DFT results

H-saturated Si(100)-(2×1) dimer surface, one H per dimer atom, reaction Si-H* + Sb(NMe2)3 → Si-Sb(NMe2)2* + HNMe2 (ligand exchange on a hydrogen-ended surface), 1.18 nm² surface cell
functional: RPBE//r2SCAN+rVV10
remark: not checked against measurements
adsorption energy before reaction (negative if bound): 0.60 eV
ΔE_rxn from the separated reactants to the separated products: -0.19 eV
ΔE_rxn from the separated reactants to the adsorbed products, prior to desorption: 0.72 eV

ScF3(100) at its fivefold site, ligand transfer F* + Al(CH3)3 → CH3* + AlF(CH3)2, which hands CH3 to a top Sc atom (originally bonded to 5 F; already with 1 CH3 in place of as many F), 1.62 nm² surface cell
functional: rev-vdW-DF2//r2SCAN+rVV10
remark: not checked against measurements
adsorption energy before reaction (negative if bound): -1.49 eV
ΔE_rxn (separated reactants → separated products): 1.30 eV
ΔE_rxn (separated reactants → adsorbed products, before desorption): -0.55 eV
desorption energy (E_des) of the gas-phase product: 1.85 eV

β-Si3N4(0001) surface with 6.0 F atoms and 6.0 NH groups per nm², etch step (*N)2SiF2 + H(g) → (*N)SiF2• + *NH (H• breaking the Si-N back bond, from the N side; once the site has reacted with 1 HF; the site also has a dative bond to *NH2), 1.50 nm² surface cell
functional: HSE06-D3(BJ)//r2SCAN+rVV10
remark: not checked against measurements
reactant adsorption energy (negative if bound): -0.03 eV
reaction energy from separated reactants to product at the most favorable site found: 0.04 eV

hydroxylated monoclinic HfO2(-111), with 2.3 terminal OH and 2.3 bridging OH per nm², reaction O-BCl2* + H2O → O-BCl(OH)* + HCl (co-reactant's ligand exchange; following O-H* + BCl3 → O-BCl2* + HCl; the grafted B is bonded to two O of the surface), 1.31 nm² supercell
functional: RPBE//r2SCAN+rVV10
remark: not checked against measurements; the reference surface relaxed to a lower form
reactant adsorption energy (negative if bound): -0.65 eV
final-state energy with the by-product desorbed, referenced to the isolated reactants (best site found): -0.25 eV

CuCl(110), ligand transfer Cl* + Ga(CH3)3 → CH3* + GaCl(CH3)2, which hands CH3 to a top Cu atom (originally bonded to 3 Cl), 1.60 nm² cell
functional: rev-vdW-DF2//r2SCAN+rVV10
remark: not checked against measurements; the whole slab distorted, so it may not be the real surface
adsorption energy before reaction (negative if bound): -0.46 eV
energy of reaction from isolated reactants to desorbed products, with the surface in its most stable structure found: 0.09 eV

amorphous SiO2 with a surface concentration of 1.4 free –OH sites/nm², etch step (*O)SiF3 + H2O(g) → *OH + SiF3(OH)(g) (H2O breaking the last Si-O back bond; once the site has reacted with 2 HF), initial coordination shell of the reacting Si: 3 F at 1.56, 1.57 and 1.58 Å plus 1 O at 1.59 Å, scissile bond 1.59 Å, supercell area 1.45 nm²
functional: rev-vdW-DF2//r2SCAN+rVV10
remark: not checked against measurements; one patch of a glass that a learned potential made; one site of one small amorphous model; the surface is metastable, as it has a lower form
reactant adsorption energy (negative if bound): -0.55 eV
ΔE (separated reactants → separated products): 0.39 eV
ΔE (separated reactants → adsorbed products): -0.36 eV
desorption energy of the gas-phase product: 0.74 eV

amorphous HfF4 model, ligand transfer F* + B(CH3)3 → CH3* + BF(CH3)2, which hands CH3 to a top Hf atom (originally bonded to 6 F), 1.39 nm² surface cell
functional: ωB97M-V//r2SCAN+rVV10
remark: not checked against measurements; one site of one small amorphous model
adsorption energy before reaction (negative if bound): -0.42 eV
ΔE_rxn (separated reactants → separated products): 0.70 eV
ΔE_rxn (separated reactants → adsorbed products, before desorption): 0.01 eV
desorption energy (E_des) of the gas-phase product: 0.69 eV

(100) germanium with a 2×1 dimer reconstruction and every dimer atom singly H-terminated, etch step (*Ge)2(*GeH)Ge• + CHF3(g) → (*Ge)2(*GeH)GeF + CHF2(g) (the dangling bond taking F from CHF3), 1.28 nm² surface cell
functional: rev-vdW-DF2//r2SCAN+rVV10
remark: not checked against measurements
reactant adsorption energy (negative if bound): -0.18 eV
ΔE (separated reactants → separated products): 0.69 eV
ΔE (separated reactants → adsorbed products): 0.52 eV
desorption energy of the gas-phase product: 0.17 eV